Simulation summary

Task: estimate the rev-vdW-DF2 result for CH3CHOH adsorbed on Co(0001).
Answer: O–H bond length in the adsorbate 0.98 angstrom